Computed values

According to PBEsol, PbCdNa₂O₄ in P2/m has a calculated energy gap between occupied and unoccupied states of 0.538 eV.